{"formula": "cubic BN (F-43m) with Ge on 6.25% of the B sites (5.3×10²¹ cm⁻³)", "case": "periodic array of neutral dopants, at the undoped r2SCAN lattice, no spin-orbit coupling", "xc": "TASK on r2SCAN geometries", "remark": "the same calculation in HSE06 missed its lab check", "calculated ΔE_g (undoped host, same electron density, jellium background) [eV]": -0.117, "optical effective mass m*_opt of the dopant-free host with as many extra electrons and a uniform neutralizing background [mₑ]": 0.450, "unscreened plasma energy ħω_p of the undoped host at the same electron density in jellium [eV]": 4.03}
{"formula": "t-phase Hf₀.₅Zr₀.₅O₂ (space group P42/nmc) with 6.25 cation% Al and 6.25 cation% P", "case": "fully relaxed, single Hf₁₄Zr₁₄Al₂P₂O₆₄ SQS", "xc": "r2SCAN+rVV10", "remark": "not checked against measurements; the tetragonal cell is distorted, and is tetragonal only on average", "bulk modulus K (VRH) [GPa]": 203, "G_H [GPa]": 54}
{"formula": "bare (0001)-oriented cobalt surface", "case": "surface Co atom (bonded to 9 Co, and to Cl of the adsorbate; 0.1 Å above the adsorbate-free surface's top heavy atom; one of 4 alike) beside intact adsorbed MoOCl4, surface concentration Γ = 1.19 nm⁻²", "xc": "r2SCAN ΔSCF on r2SCAN+rVV10 geometries", "remark": "its lab check passed, but had no case like this; at best metastable, as a reacted form is lower; about the mean of a spin-split line", "Co 2p3/2 core-level shift with respect to the substrate line [eV]": -0.14, "Co 2p3/2 BE shift from the substrate line (initial-state part only) [eV]": -0.18, "Co 2p3/2 final-state shift vs. the substrate line [eV]": 0.04}
{"formula": "clean GaSb (110)", "case": "neutral Te atom on Sb's site, surface supercell of 1.58 nm²", "xc": "r2SCAN+rVV10", "QTAIM charge of the Te atom in the top atomic layer [e]": -0.53, "net Bader charge on the Te atom in the second atomic layer [e]": -0.54, "Te Bader charge, third atomic layer [e]": -0.55, "net Bader charge of the tellurium atom in the fourth atomic layer [e]": -0.54, "Te Bader charge, sixth atomic layer [e]": -0.54}
{"formula": "amorphous Ga-Zn oxide (Ga:Zn = 1:5)", "case": "O atom (bonded to 1 Ga and 2 Zn; 3.71 Å from the defect) at interstitial H (charge +1; as a hydroxyl; nearest metals Zn at 2.4 Å, Zn at 2.5 Å, Zn at 2.6 Å, Zn at 2.8 Å and Zn at 2.8 Å)", "xc": "DFT (r2SCAN)", "remark": "such values missed their lab check; a learned potential made the glass", "¹⁷O QCC (C_Q) [MHz]": 4.34, "quadrupolar asymmetry": 0.51}
{"formula": "cubic NTi", "sg": "Fm3̄m", "case": "adsorbed N* on the (100) facet, unreconstructed vicinal (501), [010] step edges, 10.5 Å wide terraces, linear coverage of one N per 8.4 Å of step, step site with 1 foot Ti and 1 edge Ti neighbours", "xc": "DFT (PBEsol)", "remark": "converged only to about 0.04 eV", "work-function shift Δφ with respect to the clean surface [eV]": 0.59}
{"formula": "amorphous multicomponent oxide with In, Ga and Zn cations in a mole ratio of 1:4:1", "case": "Ga atom (bonded to 4 O; 3.19 Å from the defect) at interstitial H (charge -1; as a hydroxyl; nearest metals Ga at 2.4 Å, Ga at 2.4 Å, Ga at 2.5 Å, In at 2.6 Å and Ga at 2.8 Å)", "xc": "DFT (r2SCAN)", "remark": "such values missed their lab check; a learned potential made the glass; metals trap two of the electrons, and in HSE06 such forms are almost never as stable as charge +1; includes a lasting rearrangement of the glass", "⁷¹Ga quadrupolar coupling constant C_Q [MHz]": 19.0, "quadrupolar asymmetry": 0.16}
{"formula": "near-interfacial V_O defect with one H atom added, a-HfO₂ on a-Al₂O₃", "case": "0.1 Å into the a-Al₂O₃ from interface 1", "xc": "DFT (r2SCAN)", "remark": "one site in one model; not checked against measurements", "E_bind (> 0 if bound) relative to interstitial H 5.8 Å into amorphous HfO₂, E_F at CBM (a-HfO₂) [eV]": 0.49}
{"formula": "a-In-Zn-O (cation ratio In:Zn = 1:2)", "case": "O atom (bonded to 2 In and 2 Zn at 1.94 to 2.20 Å), quenched structure 6, no defects", "xc": "HSE06 on r2SCAN geometries", "remark": "such values missed their lab check; a learned potential made the glass", "¹⁷O QCC (C_Q) [MHz]": -2.18}
{"formula": "adsorbed SiH₃Cl → adsorbed SiH₂Cl + adsorbed H on Co/Si-terminated CoSi(100) bearing 3.2 Me-amd ligands per nm²", "case": "1.56 nm² cell, Me-amd: N,N'-dimethylacetamidinate", "xc": "harmonic transition-state theory on r2SCAN+rVV10//rev-vdW-DF2", "remark": "the same calculation in rev-vdW-DF2 missed its lab check on clean surfaces' barriers; the layer has a lower arrangement that the search missed; the surface itself rearranges; the layer rearranges into a higher form than its reference, and a lower one may exist; the slab's lower magnetic state isn't used", "log10 of the reactive sticking coefficient at 300 °C, neglecting site blocking by the layer": 0.0}
{"formula": "3C polytype of SiC (F-43m) with magnesium substituting for 6.25% of the carbon at a dopant density of 3.0×10²¹ cm⁻³", "case": "periodic doping, neutral charge state, lattice vectors held at pristine r2SCAN values, 3m symmetry at the dopant, SOC off", "xc": "HSE06 on r2SCAN geometries", "remark": "not checked against measurements; another form is close in energy, and other methods may prefer it; the conduction band edge is ill-defined", "energy shift on doping of the lowest component of the split conduction band minimum [eV]": -0.574, "lowest-sublevel spectral weight of the split conduction band minimum (CBM) [%]": 22, "dopant-induced shift of the second-lowest CBM sublevel [eV]": -0.033, "unfolding weight of the second CBM sublevel in order of increasing energy [%]": 42, "shift ΔE of the third-lowest CBM-derived level upon doping [eV]": 0.154, "weight of the third-lowest level split from the CBM [%]": 30}
{"formula": "single-electron reduction of the dication [NiCl(H₂O)₅]²⁺ to the monocation [NiCl(H₂O)₅]⁺ in aqueous solution", "xc": "ωB97M-V/SMD//B3LYP-D4 with 12 explicit outer waters", "remark": "the method's mean absolute error on like measurements is 0.19 V", "standard reduction potential E° versus the standard hydrogen electrode [V]": 2.71}